compound, symmetry, case, theory, remark, result
S adatom defect in free-standing monolayer MoSe₂ (2H phase), -, -, dielectric-dependent range-separated hybrid r2SCAN, the defect holds the carrier little better than the perfect sheet does; such values missed their lab check, transition level above valence band (0/-1) 2.45 eV; transition level below conduction band (0/-1) -0.02 eV; transition level relative to the vacuum level (0/-1) -3.53 eV
monoclinic zirconium oxide, P2₁/c, "platinum-on-zirconium substitution, in its lowest form at each charge", DD-r2SCAN, not checked against measurements, transition level above valence band (0/-2) 3.30 eV; pressure coefficient of the transition level's height above the valence band (0/-2) 17 meV/GPa; pressure coefficient of the transition level's depth below the conduction band (0/-2) -15 meV/GPa
2H-molybdenum(IV) sulfide, -, lanthanum-on-molybdenum substitution, HSE06, not converged with the cell's size; less sure for a partly filled d or f shell; a charge may not be stable; not checked against measurements, transition level above valence band (-2/-3) 1.42 eV; transition level below conduction band (-2/-3) 0.03 eV
h-BN, P63/mmc, interstitial Zn, r2SCAN+rVV10 with HSE06 band edges, a lower state may be missing; an unsure finite-size correction; the host's gap may be too narrow, transition level above valence band (+2/+1) 2.19 eV; transition level below conduction band (+2/+1) 3.32 eV
N occupying the oxygen site in amorphous 10:1:1 In-Ga-Zn oxide, -, "at an O site originally bonded to In at 2.07 Å, In at 2.10 Å, In at 2.16 Å", HSE06, "a learned potential made the glass; not checked against measurements, and a related check on crystals missed; one site in one model", transition level above valence band (+1/-1) 1.94 eV
monoclinic tetraboron carbide (B₄C), Cm, copper interstitial defect, r2SCAN with HSE06 band edges, a lower state may be missing; less sure for a partly filled d or f shell; the host's gap may be too narrow, transition level above valence band (+1/-1) 3.05 eV; transition level below conduction band (+1/-1) 0.75 eV
β-carborundum, -, gadolinium-on-carbon substitution, r2SCAN with HSE06 band edges, an unsure finite-size correction; this method missed its lab check; 4f levels left out, transition level above valence band (+4/+3) 0.35 eV; transition level below conduction band (+4/+3) 1.88 eV; transition level above valence band (+3/+2) 1.11 eV; transition level below conduction band (+3/+2) 1.12 eV
α-trisilicon tetranitride, -, "zinc-on-silicon substitution, on the 6c site with 4 N neighbours at a mean 1.73 Å", HSE06, the host's gap may be too narrow, transition level above valence band (0/-1) 0.81 eV; transition level below conduction band (0/-1) 5.33 eV; transition level above valence band (-1/-2) 1.55 eV; transition level below conduction band (-1/-2) 4.58 eV
orthorhombic hafnium dioxide (HfO₂), Pca2₁, "hafnium monovacancy, net spin 1 μB at charge -3 and 0 μB at charge -4, in a metastable form at charge -4", DD-r2SCAN, one charge is never the lowest (negative U), transition level above valence band (-3/-4) 2.38 eV; transition level below conduction band (-3/-4) 4.50 eV
CuAu-ordered GaAlAs₂, -, "manganese-on-gallium substitution, an ordered alloy", DD-RSH-CAM, may be too deep; less sure for a partly filled d or f shell; this method missed its lab check, transition level above valence band (0/-1) 0.31 eV; transition level below conduction band (0/-1) 1.73 eV
single Sn vacancy in a freestanding 1T-SnS₂ monolayer, -, -, rev-vdW-DF2, such values missed their lab check, transition level above valence band (-1/-2) 1.91 eV; transition level below conduction band (-1/-2) -0.42 eV; transition level relative to the vacuum level (-1/-2) -5.04 eV
wurtzite BeO, P63mc, As on Be's site, G0W0 from r2SCAN + r2SCAN relaxation energies, an unsure finite-size correction; the host's gap may be too narrow; not converged with the cell's size; not checked against measurements, transition level above valence band (-1/-3) 8.16 eV; transition level above valence band (-3/-5) 9.82 eV
zinc monoxide (ZnO), -, iridium-on-zinc substitution, DD-RSH-CAM, "spin-orbit coupling matters here, and is left out; less sure for a partly filled d or f shell; the host's gap may be too wide", transition level above valence band (+3/+2) 1.54 eV; transition level below conduction band (+3/+2) 2.40 eV; transition level above valence band (+2/+1) 2.54 eV; transition level below conduction band (+2/+1) 1.40 eV; transition level above valence band (+1/0) 2.93 eV; transition level below conduction band (+1/0) 1.02 eV
cubic yttrium(III) oxide, Ia3̄, nitrogen interstitial defect, r2SCAN with HSE06 band edges, a lower state may be missing; a charge may not be stable; the host's gap may be too narrow, transition level above valence band (+2/+1) 1.84 eV; transition level below conduction band (+2/+1) 3.81 eV; transition level above valence band (+1/0) 1.90 eV; transition level below conduction band (+1/0) 3.76 eV
cubic calcium difluoride (CaF₂), Fm3̄m, hydrogen-on-fluorine substitution, r2SCAN with HSE06 band edges, the host's gap may be too narrow; the carriers probably lie mostly on the host's atoms, transition level above valence band (+2/0) 4.40 eV; transition level below conduction band (+2/0) 5.05 eV
Ni adatom on freestanding monolayer 1T-PtSe₂, -, -, HSE06, such values missed their lab check, transition level above valence band (+2/+1) -0.71 eV; transition level below conduction band (+2/+1) 2.69 eV; transition level relative to the vacuum level (+2/+1) -6.84 eV; transition level above valence band (+1/0) 1.01 eV; transition level below conduction band (+1/0) 0.97 eV; transition level relative to the vacuum level (+1/0) -5.12 eV